{"compound": "MgNbO3", "space_group": "R-3", "system": "(10-17) surface", "method": "r2SCAN meta-GGA", "surface energy [J/m²]": 0.8}
{"compound": "Ni3PdO8", "space_group": "R-3m", "system": "(02-21) surface, no spin", "method": "r2SCAN meta-GGA", "surface energy [J/m²]": 1.6}